Calculated properties

At the r²SCAN level, LaIrInSnGe (space group P4/nmm) shows a density ρ of 9.02 g/cm^3, a decomposition energy ΔE$_d$ (compound minus competing phases) of 43 meV/atom, a crystal binding energy relative to isolated atoms of 4.78 eV/atom and a total DOS at the Fermi energy of 0.29 per eV per atom.
At the r²SCAN level, Ra$_3$Y$_2$O$_5$Se (space group P4/mmm) shows a density ρ of 7.18 g/cm^3, a decomposition energy ΔE$_d$ (compound minus competing phases) of -4 meV/atom and a crystal binding energy relative to isolated atoms of 5.78 eV/atom.
According to r²SCAN, the (10$\bar{1}$2) TmCuPb surface (space group P6$_3$mc) has a CH$_4$ adsorption energy ΔE$_{ads}$ in the molecular state from r2SCAN of -0.24 eV.
At the HSE06 level, Ag$_3$NbTe$_4$ (space group P$\bar{4}$3m) shows a theoretical min. direct gap of 2.02 eV.
At the HSE06 level, vacant triply coordinated oxygen site next to a single Sr atom in HfO$_2$ with Δμ(O) set to −3.9 eV shows an optical ionization energy of the first trapped electron of 2.75 eV, an effective electron correlation energy U of 0.938 eV and an E$_b$ of 1.79 eV.
According to PBEsol, Si: silicon with 1 As and 1 B added, and 1 Si removed, in charge state −1, structure ed2117 has an energy change from the start of -0.49 eV.
At the r²SCAN level, Y$_2$NiGa (space group Amm2) shows a density ρ of 5.78 g/cm^3, a decomposition energy ΔE$_d$ (compound minus competing phases) of 55 meV/atom, a crystal binding energy relative to isolated atoms of 4.45 eV/atom and a total DOS at the Fermi energy of 0.76 per eV per atom.
According to r²SCAN, Rb$_2$ZnO$_2$ (space group Ibam) has an E$_{form}$ of -1.42 eV/atom.